According to r2SCAN + SOC, C₁₃H₁₅ClN₄O₃ (P1) has an energy separation of the spin-split valence bands of 0.00 meV and a spin-orbit-induced spin splitting in the conduction band of 0.00 meV.
At the r2SCAN + SOC level, pyrope garnet Mg₃Al₂Si₃O₁₂ shows an energy separation of the spin-split valence bands of 0.00 meV, a valence-band spin-splitting strength αv of 0.00 eV Å, a spin-orbit-induced spin splitting in the conduction band of 0.00 meV and a coefficient α of the linear-in-k spin splitting in the conduction band of 0.00 eV Å.
According to r2SCAN + SOC, C₁₁H₁₅ClN₄O (P1̄) has an energy separation of the spin-split valence bands of 0.00 meV, a valence-band spin-splitting strength αv of 0.00 eV Å, a spin-orbit-induced spin splitting in the conduction band of 0.00 meV and a coefficient α of the linear-in-k spin splitting in the conduction band of 0.00 eV Å.
According to r2SCAN + SOC, C₆H₁₀N₄O₆ (C2/c) has an energy separation of the spin-split valence bands of 0.00 meV, a valence-band spin-splitting strength αv of 0.00 eV Å, a spin-orbit-induced spin splitting in the conduction band of 0.00 meV and a coefficient α of the linear-in-k spin splitting in the conduction band of 0.00 eV Å.
According to r2SCAN + SOC, TlSr₃RhO₆ (R3̄c) has an energy separation of the spin-split valence bands of 0.00 meV, a valence-band spin-splitting strength αv of 0.00 eV Å, a spin-orbit-induced spin splitting in the conduction band of 0.00 meV and a coefficient α of the linear-in-k spin splitting in the conduction band of 0.00 eV Å.
At the r2SCAN + SOC level, NaAgV2O4F4 (P2/c) shows an energy separation of the spin-split valence bands of 0.00 meV, a valence-band spin-splitting strength αv of 0.00 eV Å, a spin-orbit-induced spin splitting in the conduction band of 0.00 meV and a coefficient α of the linear-in-k spin splitting in the conduction band of 0.00 eV Å.
At the r2SCAN + SOC level, Rb₅(HF₂)F₄·2H₂O (Pccn) shows an energy separation of the spin-split valence bands of 0.00 meV, a valence-band spin-splitting strength αv of 0.00 eV Å, a spin-orbit-induced spin splitting in the conduction band of 0.00 meV and a coefficient α of the linear-in-k spin splitting in the conduction band of 0.00 eV Å.
At the r2SCAN + SOC level, BaBiAlO₄ (P2₁/m) shows an energy separation of the spin-split valence bands of 0.00 meV, a valence-band spin-splitting strength αv of 0.00 eV Å, a spin-orbit-induced spin splitting in the conduction band of 0.00 meV and a coefficient α of the linear-in-k spin splitting in the conduction band of 0.00 eV Å.
At the r2SCAN + SOC level, C22H8F8 (P-1) shows an energy separation of the spin-split valence bands of 0.00 meV, a valence-band spin-splitting strength αv of 0.00 eV Å, a spin-orbit-induced spin splitting in the conduction band of 0.00 meV and a coefficient α of the linear-in-k spin splitting in the conduction band of 0.00 eV Å.
According to r2SCAN + SOC, Ge2Se3S (Cm) has an energy separation of the spin-split valence bands of 17 meV and a spin-orbit-induced spin splitting in the conduction band of 0.00 meV.
At the r2SCAN + SOC level, CuAlIBr₃ (P1) shows an energy separation of the spin-split valence bands of 0.00 meV, a valence-band spin-splitting strength αv of 0.08 eV Å, a spin-orbit-induced spin splitting in the conduction band of 0.00 meV and a coefficient α of the linear-in-k spin splitting in the conduction band of 0.13 eV Å.
According to r2SCAN + SOC, RbInHfF₆ (P3̄1c) has an energy separation of the spin-split valence bands of 0.00 meV, a valence-band spin-splitting strength αv of 0.00 eV Å, a spin-orbit-induced spin splitting in the conduction band of 0.00 meV and a coefficient α of the linear-in-k spin splitting in the conduction band of 0.00 eV Å.
According to r2SCAN + SOC, C₈H₂₆O₄Pt₂ (P1̄) has an energy separation of the spin-split valence bands of 0.00 meV, a valence-band spin-splitting strength αv of 0.00 eV Å, a spin-orbit-induced spin splitting in the conduction band of 0.00 meV and a coefficient α of the linear-in-k spin splitting in the conduction band of 0.00 eV Å.
According to r2SCAN + SOC, PdSnS (Pca2₁) has an energy separation of the spin-split valence bands of 51 meV and a spin-orbit-induced spin splitting in the conduction band of 18 meV.
At the r2SCAN + SOC level, C₅H₁₅B₁₀IO₂ (P1̄) shows an energy separation of the spin-split valence bands of 0.00 meV, a valence-band spin-splitting strength αv of 0.00 eV Å, a spin-orbit-induced spin splitting in the conduction band of 0.00 meV and a coefficient α of the linear-in-k spin splitting in the conduction band of 0.00 eV Å.
At the r2SCAN + SOC level, KAlS4 (P-1) shows an energy separation of the spin-split valence bands of 0.00 meV, a valence-band spin-splitting strength αv of 0.00 eV Å, a spin-orbit-induced spin splitting in the conduction band of 0.00 meV and a coefficient α of the linear-in-k spin splitting in the conduction band of 0.00 eV Å.